GaAl4As5 in I-4, Hf replacing Al (HfAl) by the study of a defect in HSE06 (in r2SCAN+rVV10's lattice) → hafnium donor binding energy below the conduction band edge with the HSE06 hybrid functional 0.47 eV, HSE06 depth of the defect's deepest level from the nearer band edge 0.47 eV
Ga7As3O18 in P-1, Hf on Ga's site by a hydrogen-like model (on r2SCAN+rVV10's band mass) (remark: a hydrogen-like estimate) → hafnium donor binding energy below the conduction band edge with the HSE06 hybrid functional 0.02 eV, HSE06 depth of the defect's deepest level from the nearer band edge 0.02 eV
Sc2GaAlS6 in R3m, Hf on Sc's site by a hydrogen-like model (on r2SCAN+rVV10's band mass) (remark: a hydrogen-like estimate) → hafnium donor binding energy below the conduction band edge with the HSE06 hybrid functional 0.04 eV, HSE06 depth of the defect's deepest level from the nearer band edge 0.04 eV
AgMg3GaTe5 in P2_1, Hf replacing Ga (HfGa) by the study of a defect in HSE06 (with r2SCAN+rVV10's lattice and size correction) → hafnium donor binding energy below the conduction band edge with the HSE06 hybrid functional 0.33 eV, defect acceptor ionization energy E_A − E_V calculated with HSE06 1.77 eV, HSE06 depth of the defect's deepest level from the nearer band edge 0.33 eV